Calculated properties

| crystal | case | theory | remark | log10 of the rate constant from the adsorbed state in s⁻¹ at 250 °C |
|---|---|---|---|---|
| dried amorphous SiO$_{2}$ with 1.4 × 10¹⁴ free OH/cm² and strained, exposed surface Si | reaction PH3 → PH2* + H* (opening one of the surface's Si-O bonds), at a gas pressure of 10 Pa, in a 1.45 nm² simulation cell | transition-state theory on rev-vdW-DF2//r2SCAN+rVV10 | this method missed its lab check on sticking probabilities; one patch of a glass that a learned potential made; the slab has a lower form; with estimated vibrations | 1.9 |
| bare Cu(111) slab | reaction [C5H4N]* + RuCp2 → C5H5* + [C5H4N]Ru(C5H5)* (RuCp2 = bis(cyclopentadienyl)ruthenium) at a full inhibitor layer of pyridine (bound by pyridine → C5H4N* + ½ H2; 4.7 per nm²), at a gas pressure of 10 Pa, in a 1.48 nm² simulation cell | transition-state theory on rev-vdW-DF2//r2SCAN+rVV10 | not checked against measurements; from a constrained structure, not a true saddle; with estimated vibrations | -48.5 |
| amorphous Si$_{3}$N$_{4}$ with 4.3×10¹⁴ cm⁻² NH$_{2}$ and 4.3×10¹⁴ cm⁻² NH | reaction [CH3O3S]* + Hf(NMe2)4 → NMe2* + [CH3O3S]Hf(NMe2)3 (Hf(NMe2)4 = tetrakis(dimethylamido)hafnium) at a full inhibitor layer of methanesulfonic acid (bound by MeSO3H + NH2* → CH3SO3* + NH3; 3.4 per nm²), less one molecule per cell,, at a gas pressure of 10 Pa, in a 1.16 nm² simulation cell | transition-state theory on rev-vdW-DF2//r2SCAN+rVV10 | not checked against measurements; an unconfirmed saddle; its edge-sharing tetrahedra may be unusually reactive; one patch of a glass that a learned potential made; the slab has a lower form; with estimated vibrations | -4.6 |
| bare TiN(100) surface | reaction ZrCl4 → ZrCl3* + Cl* at a full inhibitor layer of butanethiol (bound by BuSH → C4H9S* + ½ H2; 5.6 per nm²), at a gas pressure of 10 Pa, in a 1.78 nm² simulation cell | transition-state theory on rev-vdW-DF2//r2SCAN+rVV10 | not checked against measurements; from a constrained structure, not a true saddle; other bonds change too; the inhibitors move aside, over an unknown barrier; the reference layer relaxed to a lower form; the top may be a constrained point on the way into the layer; with estimated vibrations | -17.7 |
| bare W(110) slab | reaction Hf(MeCp)2Me(OMe) → Hf(MeCp)2(OMe)* + Me* (Hf(MeCp)2Me(OMe) = methoxo(methyl)bis(methylcyclopentadienyl)hafnium) at a full inhibitor layer of acetylacetone (enol) (bound by Hacac → C5H7O2* + ½ H2; 2.7 per nm²), at a gas pressure of 10 Pa, in a 1.48 nm² simulation cell | transition-state theory on rev-vdW-DF2//r2SCAN+rVV10 | not checked against measurements; a higher saddle may lie on the way; from a constrained structure, not a true saddle; the inhibitors move aside, over an unknown barrier; with estimated vibrations | -15.9 |
| a-HfO$_{2}$ slab with 6.7 surface OH per nm² | reaction PH2(tBu) → PH(tBu)* + H* (PH2(tBu) = (tert-butyl)phosphine), at a gas pressure of 10 Pa, in a 1.19 nm² simulation cell | transition-state theory on rev-vdW-DF2//r2SCAN+rVV10 | this method missed its lab check on sticking probabilities; from a constrained structure, not a true saddle; one patch of a glass that a learned potential made; with estimated vibrations | -5.5 |
| amorphous Al2O3 with 7.2 OH per nm² | reaction [C6H5N]H* + AlMe3 → [C6H5N]AlMe2* + CH4 (AlMe3 = trimethylaluminium) at a full inhibitor layer of aniline (bound by aniline + OH* → C6H6N* + H2O; 4.5 per nm²), 1.11 nm² cell, gas at 10 Pa | transition-state theory on rev-vdW-DF2//r2SCAN+rVV10 | not checked against measurements; one patch of a glass that a learned potential made; the slab has a lower form; with estimated vibrations | -7.3 |
| a-TiO$_{2}$ slab with 4.1 surface OH per nm² | reaction O-[C6H11]* + HfCl4 → O-HfCl3* + [C6H11]Cl at a full inhibitor layer of 3-hexyne (bound by hexyne + H* → C6H11*; 2.7 per nm²), less one molecule per cell,, at a gas pressure of 10 Pa, in a 1.46 nm² simulation cell | transition-state theory on rev-vdW-DF2//r2SCAN+rVV10 | not checked against measurements; from a constrained structure, not a true saddle; one patch of a glass that a learned potential made; with estimated vibrations | -7.3 |
| bare Ru(0001) | reaction HfI4 → HfI3* + I* at a full inhibitor layer of 3-hexyne (bound by hexyne → C6H9* + ½ H2; 3.2 per nm²), less one molecule per cell,, 1.57 nm² cell, gas at 10 Pa | transition-state theory on rev-vdW-DF2//r2SCAN+rVV10 | not checked against measurements; from a constrained structure, not a true saddle; the inhibitors move aside, over an unknown barrier; the rate leaves out the wait in a deeper state, so may be far too fast; the top may be a constrained point on the way into the layer; with estimated vibrations | 8.5 |
| hydroxylated m-ZrO$_{2}$(-111) with 4.5 bridging OH/nm² | reaction [C6H5N]H* + HfCl4 → [C6H5N]HfCl3* + HCl at a full inhibitor layer of aniline (bound by aniline + OH* → C6H6N* + H2O; 2.3 per nm²), less one molecule per cell,, at a gas pressure of 10 Pa, in a 1.33 nm² simulation cell | transition-state theory on ωB97M-V//r2SCAN+rVV10 | not checked against measurements; a higher saddle may lie on the way; from a constrained structure, not a true saddle; with estimated vibrations | -3.5 |
| bare Mo(110) | reaction [C5H4N]* + Mo(NtBu)2(NMe2)2 → NMe2* + [C5H4N]Mo(NtBu)2(NMe2)* (Mo(NtBu)2(NMe2)2 = bis(tert-butylimido)bis(dimethylamido)molybdenum) at a full inhibitor layer of pyridine (bound by pyridine → C5H4N* + ½ H2; 4.6 per nm²), 1.54 nm² cell, gas at 10 Pa | transition-state theory on optB88-vdW//r2SCAN+rVV10 | not checked against measurements; from a constrained structure, not a true saddle; with estimated vibrations | -41.7 |
| amorphous MoO$_{3}$ with an OH density of 4.1 nm⁻², as a model of native Mo oxide | reaction Ru(tmm)(CO)3 → Ru(tmm)(CO)2* + CO (Ru(tmm)(CO)3 = tricarbonyl(trimethylenemethane)ruthenium) at a full inhibitor layer of (dimethylamino)trimethylsilane (bound by SiMe3(NMe2) + H* → SiC3H9* + C2H7N; 2.7 per nm²), less one molecule per cell,, at a gas pressure of 10 Pa, in a 1.46 nm² simulation cell | transition-state theory on rev-vdW-DF2//r2SCAN+rVV10 | not checked against measurements; a structure isn't fully relaxed; from a constrained structure, not a true saddle; one patch of a glass that a learned potential made; with estimated vibrations | -4.4 |
| a-Ta$_{2}$O$_{5}$ slab with 4.7 surface OH per nm² | reaction HfCp2Me2 → Hf(C5H5)2Me* + Me* (HfCp2Me2 = bis(cyclopentadienyl)dimethylhafnium), at a gas pressure of 10 Pa, in a 1.27 nm² simulation cell | transition-state theory on optB88-vdW//r2SCAN+rVV10 | r2SCAN+rVV10 missed its lab check on sticking probabilities; one patch of a glass that a learned potential made; the slab has a lower form; with estimated vibrations | 5.2 |